Q: What does GAM give for an antimony atom occupying a silicon lattice site in scheelite-type O4SiZr (1-in-8 replacement)?
A: The net spin magnetization integrated over the cell is 0.999 μB and the largest on-site spin moment is 0.265 μB.

Task: estimate the SevenNet-0 (machine-learned potential) result for tetragonal intermetallic CaScTiPt2 (space group I-4m2).
Answer: isotropic shear modulus μ (Hill approximation) 10.73 GPa, polycrystalline Young's modulus (Hill) 30.97 GPa, elastic stiffness constant C11 104.3 GPa, elastic stiffness constant C12 71.25 GPa, elastic stiffness constant C13 83.25 GPa and elastic stiffness constant C33 152.3 GPa

Task: estimate the r2SCAN+rVV10 result for a neutral vacancy on the indium sublattice (site 1 of 2) in trigonal scandium indium gallium nitride ScIn4GaN6 (space group P3) (36-atom cell, chemical potentials of the pure elements).
Answer: defect formation enthalpy ΔHf 6.64 eV

Task: estimate the HSE result for the (11-20) surface of Ba2AuO2Br (space group R-3m) (6.4 Å film).
Answer: conduction band minimum below the vacuum level 1.40 eV